Formula & Space group & Method & Result \\
\hline
BaSrCoO4 & P21/m & HSE06 hybrid DFT & computed direct gap E$_g$^dir 3.31 eV \\
PBr$_5$ & Pbcm & HSE06 hybrid DFT & computed direct gap E$_g$^dir 2.87 eV; computed band gap including spin-orbit coupling 2.72 eV \\
C$_{22}$H$_{28}$MnN$_4$O$_6$ & P$\bar{1}$ & HSE06 hybrid DFT & computed direct gap E$_g$^dir 3.79 eV \\
C22H28Cl6O2Sn2 & P-1 & HSE06 hybrid DFT & computed direct gap E$_g$^dir 3.67 eV; computed band gap including spin-orbit coupling 3.62 eV; computed E$_g$^dir (with SOC) 3.67 eV \\
Na$_2$HgGeS$_4$ & I$\bar{4}$ & HSE06 hybrid DFT & computed direct gap E$_g$^dir 2.94 eV; computed band gap including spin-orbit coupling 2.94 eV; computed E$_g$^dir (with SOC) 2.94 eV \\
Cd$_3$BeSe$_4$ & P$\bar{4}$3m & GW (G₀W₀@r2SCAN) & computed direct gap E$_g$^dir 2.38 eV; spectral weight of the quasiparticle peak at the VBM 0.78; CBM quasiparticle weight Z 0.81; computed band gap including spin-orbit coupling 2.27 eV; computed E$_g$^dir (with SOC) 2.27 eV \\
CaAgF$_4$ & I4/mcm & HSE06 hybrid DFT & computed direct gap E$_g$^dir 3.22 eV \\
Sr$_2$AcPaO$_6$ & P2$_1$/c & HSE06 hybrid DFT & computed direct gap E$_g$^dir 5.47 eV; computed band gap including spin-orbit coupling 4.87 eV; computed E$_g$^dir (with SOC) 5.01 eV \\
Ba$_2$La$_2$Ge$_4$O$_{13}$ & C2/c & HSE06 hybrid DFT & computed direct gap E$_g$^dir 5.62 eV; computed band gap including spin-orbit coupling 5.62 eV \\
K$_3$Ce$_2$AcS$_6$ & C2/m & HSE06 hybrid DFT & computed direct gap E$_g$^dir 3.17 eV \\
Tl$_3$Np$_3$TiS$_8$ & R$\bar{3}$m & HSE06 hybrid DFT & computed direct gap E$_g$^dir 0.22 eV \\
Sr$_2$Mg$_2$Bi$_3$ & C2/m & HSE06 hybrid DFT & computed direct gap E$_g$^dir 0.56 eV; computed band gap including spin-orbit coupling 0.12 eV; computed E$_g$^dir (with SOC) 0.12 eV \\